Computed values

Calculations on the gas-phase dissociative ionization e⁻ + HiPr-fmd → CH3CHNHCHNCH(CH3)2 + CH3⁺ + 2 e⁻ (parent molecule: N,N'-diisopropylformamidine) with ωB97M-V//ωB97X-D3(BJ) yield a 0 K thermochemical threshold energy of 13.21 eV. With CCSD(T)//PBE0-D3(BJ), we obtain for the gas-phase reaction SnMe2F2 → SnMe2F + F a BDE at 298 K of 508.2 kJ mol⁻¹. With a collision-limit estimate on ωB97M-V//PBE0-D3(BJ), we obtain for the gas-phase reaction InMe3 → InMe2 + Me (remark: not checked against measurements) a common logarithm of an upper bound on the high-pressure-limit rate constant in s⁻¹ at 200 °C of -11.5, a common logarithm of an upper bound on the high-pressure-limit rate constant in s⁻¹ at 300 °C of -6.3 and a common logarithm of an upper bound on the high-pressure-limit rate constant in s⁻¹ at 400 °C of -2.6. With r2SCAN + T-matrix, we obtain for the Zn interstitial (Zn(i)) in cubic diamond (carbon) (defect charge -1, spin magnetic moment 1 μB) (remark: not checked against measurements; leaves out scattering by the defect's spin or reorientation) a ν_res for phonon scattering of 6.9 THz. With r2SCAN-D4//ωB97X-D3(BJ), we obtain for the gas-phase DEA reaction AlHI + e⁻ → AlI + H⁻ (remark: not checked against measurements) a 0 K thermochemical threshold energy of 1.12 eV. With transition-state theory on r2SCAN+rVV10, we obtain for an individual ruthenium adatom on a two-monolayer pseudomorphic niobium film on Ta(110) (remark: not checked against measurements; the added element's arrangement is assumed) a Γ_hop per path in the easiest direction at 25 °C of 22000 s⁻¹, a Γ_hop per path in the easiest direction at 100 °C of 810000 s⁻¹, a Γ_hop per path in the easiest direction at 250 °C of 4.8e+07 s⁻¹ and a Γ_hop per path in the easiest direction at 400 °C of 4.7e+08 s⁻¹. Calculations on atomic chlorine overlayer on the rhodium (111) surface (in-plane cell area 1.01 nm²) with rev-vdW-DF2 (remark: a forced packing, past saturation) yield a work function at a coverage of 12.9 per nm² of 5.76 eV and a Bader net charge per adsorbed species (mean) at 12.9/nm² of -0.25 e. With HSE06 hybrid DFT, we obtain for W on In's site in InGaZnO4 (space group P2/m) (with its cations ordered, in its lowest form at each charge) (remark: the supercell may bias an open shell's anisotropy; not checked against measurements) a change in formation energy per unit tensile biaxial strain in the (001) plane for charge state +1 with the Fermi level at the valence band maximum of 104 meV/% and a ∂E_form/∂ε for [100] uniaxial loading with free lateral relaxation, tensile strain positive, charge +1, Fermi energy at the VBM of 9 meV/%.